| formula | case | functional | remark | ⁶⁷Zn NQCC (C_Q) [MHz] |
|---|---|---|---|---|
| amorphous InGaZnO4 (a-InGaZnO4) | Zn atom (bonded to 4 O; 3.00 Å from the defect) at an O vacancy holding one H (charge +1; as H on metal; the missing O was bonded to 3 In and 1 Zn; nearest metals Zn at 2.1 Å, In at 2.1 Å, In at 2.6 Å, In at 2.8 Å and Ga at 3.0 Å) | LAK on r²SCAN geometries | such values missed their lab check; a learned potential made the glass; the structure isn't a minimum in HSE06 | -20.6 |